DFT results

## Ta3C2Si (P6_3/mmc)
r²SCAN results
calculated density: 12.88 g/cm³
average nearest-neighbor distance: 2.280 Å
lattice parameter a: 3.162 Å
lattice parameter c: 17.73 Å
mean radius of the first coordination shell around the tantalum site: 2.218 Å

## TaMoRu2Au2 (Amm2)
r²SCAN results
calculated density: 15.07 g/cm³
average nearest-neighbor distance: 2.665 Å
Ta–neighbour distance averaged over the 14 closest atoms: 2.930 Å
Mo–neighbour distance averaged over the 14 closest atoms: 2.932 Å

## MgCd3Se3S (R3m)
r²SCAN results
calculated density: 4.801 g/cm³
average nearest-neighbor distance: 2.545 Å
lattice parameter a: 8.515 Å
lattice parameter c: 10.42 Å
S–neighbour distance averaged over the 4 closest atoms: 2.542 Å
Se–neighbour distance averaged over the 4 closest atoms: 2.629 Å

## LaAlCN2O2 (P3m1)
r²SCAN results
calculated density: 4.284 g/cm³
average nearest-neighbor distance: 1.683 Å
lattice parameter a: 3.616 Å
lattice parameter c: 8.143 Å
average distance from the Al site to its 4 nearest neighbors: 2.043 Å

## ScTiAl6 (Fm-3m)
r²SCAN results
calculated density: 3.260 g/cm³
average nearest-neighbor distance: 2.841 Å
lattice parameter a: 8.036 Å
Ti–neighbour distance averaged over the 12 closest atoms: 2.841 Å
Sc–neighbour distance averaged over the 12 closest atoms: 2.841 Å

## NbV2Au9 (P-3m1)
GGA-PBEsol results
calculated density: 16.08 g/cm³
average nearest-neighbor distance: 2.866 Å
lattice parameter a: 5.757 Å
lattice parameter c: 7.079 Å
V–neighbour distance averaged over the 12 closest atoms: 2.880 Å
Nb–neighbour distance averaged over the 12 closest atoms: 2.887 Å

## ordered Sr1.5Ca0.5Bi3 (C2)
GGA-PBEsol results
calculated density: 7.685 g/cm³
average nearest-neighbor distance: 3.308 Å
lattice parameter a: 9.113 Å
lattice constant b: 9.410 Å
lattice parameter c: 9.016 Å
lattice angle β of the conventional cell: 119.5 deg

## VFe (P2_1/m)
r²SCAN results
remark: not the ground state; doubtful
calculated density: 7.175 g/cm³
average nearest-neighbor distance: 2.482 Å
lattice parameter a: 2.534 Å
lattice constant b: 4.137 Å
lattice parameter c: 4.783 Å
lattice angle β of the conventional cell: 99.72 deg

## InSe (indium monoselenide) (I4/mmm)
r²SCAN results
calculated density: 4.914 g/cm³
average nearest-neighbor distance: 2.786 Å
lattice parameter a: 5.102 Å
lattice parameter c: 10.06 Å
average distance from the Se site to its 4 nearest neighbors: 2.788 Å
experimental value: InSe (rhombohedral, R3m): density = 5.59 g/cm³

## CaPb4Se3S2 (Cm)
r²SCAN results
calculated density: 6.993 g/cm³
average nearest-neighbor distance: 2.942 Å
lattice parameter a: 13.53 Å
lattice constant b: 6.065 Å
lattice parameter c: 9.572 Å
lattice angle β of the conventional cell: 135.0 deg

## NbTi2Ru (P4/mmm)
r²SCAN results
calculated density: 7.540 g/cm³
average nearest-neighbor distance: 2.702 Å
lattice parameter a: 3.075 Å
lattice parameter c: 6.748 Å
average distance from the Nb site to its 12 nearest neighbors: 2.933 Å

## Cd2Pb2SSe3 (P3m1)
HSE results
calculated density: 5.781 g/cm³
average nearest-neighbor distance: 2.725 Å
lattice parameter a: 4.322 Å
lattice parameter c: 16.13 Å
average distance from the Pb site to its 4 nearest neighbors: 2.945 Å

## Zr3VCo2 (Fmm2)
r²SCAN results
calculated density: 7.339 g/cm³
average nearest-neighbor distance: 2.626 Å
lattice parameter a: 5.290 Å
lattice constant b: 8.629 Å
lattice parameter c: 8.773 Å
V–neighbour distance averaged over the 15 closest atoms: 3.056 Å

## HfV4W (F-43m)
r²SCAN results
calculated density: 10.45 g/cm³
average nearest-neighbor distance: 2.654 Å
lattice parameter a: 7.113 Å
average distance from the Hf site to its 16 nearest neighbors: 2.981 Å

## BaPdPt2O6 (Cmmm)
r²SCAN results
calculated density: 9.395 g/cm³
average nearest-neighbor distance: 2.083 Å
lattice parameter a: 7.457 Å
lattice constant b: 10.68 Å
lattice parameter c: 3.240 Å
average distance from the Ba site to its 8 nearest neighbors: 2.613 Å

## V3PdN (Pm-3m)
GGA-PBEsol results
calculated density: 7.708 g/cm³
average nearest-neighbor distance: 2.106 Å
lattice parameter a: 3.890 Å
average distance from the Pd site to its 12 nearest neighbors: 2.751 Å

## AuIrS2 (R-3m)
r²SCAN results
calculated density: 9.792 g/cm³
average nearest-neighbor distance: 2.319 Å
lattice parameter a: 3.581 Å
lattice parameter c: 20.76 Å
average distance from the Au site to its 2 nearest neighbors: 2.303 Å

## V2PdN (R-3m)
r²SCAN results
calculated density: 7.964 g/cm³
average nearest-neighbor distance: 2.161 Å
lattice parameter a: 2.878 Å
lattice parameter c: 19.38 Å
average distance from the V site to its 3 nearest neighbors: 1.970 Å

## Cs2Sn2Te5S (P1)
GGA-PBEsol results
calculated density: 4.946 g/cm³
average nearest-neighbor distance: 2.828 Å
lattice parameter a: 7.697 Å
lattice constant b: 7.773 Å
lattice parameter c: 8.109 Å
mean S NN distance: 2.434 Å

## Cu2GeO3 (Imm2)
r²SCAN results
calculated density: 5.788 g/cm³
average nearest-neighbor distance: 1.822 Å
lattice parameter a: 2.998 Å
lattice constant b: 10.92 Å
lattice parameter c: 4.342 Å
average distance from the O site to its 4 nearest neighbors: 2.060 Å

## zinc-blende cadmium selenide (F-43m), biaxially strained by -1% in the (110) plane
HSE results
calculated density: 5.539 g/cm³
average nearest-neighbor distance: 2.648 Å
shortest Cd–neighbor distance in the first coordination shell: 2.648 Å
maximum distance from Cd to its first-shell neighbors: 2.654 Å
ε_⊥ (normal to the (110) plane): 0.970 %
experimental value: unstrained CdSe (zinc blende, F-43m): density = 5.66 g/cm³

## HgSb2 (I4122)
r²SCAN results
calculated density: 7.548 g/cm³
average nearest-neighbor distance: 2.868 Å
lattice parameter a: 8.703 Å
lattice parameter c: 5.160 Å
average distance from the Hg site to its 4 nearest neighbors: 2.938 Å

## Ta2Nb2AsN3 (Pmm2)
r²SCAN results
calculated density: 11.12 g/cm³
average nearest-neighbor distance: 2.300 Å
lattice parameter a: 2.984 Å
lattice constant b: 3.032 Å
lattice parameter c: 10.97 Å
average distance from the N site to its 6 nearest neighbors: 2.278 Å

## CaCd2ZnTe4 (R3m)
r²SCAN results
calculated density: 4.918 g/cm³
average nearest-neighbor distance: 2.795 Å
lattice parameter a: 4.600 Å
lattice parameter c: 46.47 Å
average distance from the Ca site to its 4 nearest neighbors: 3.006 Å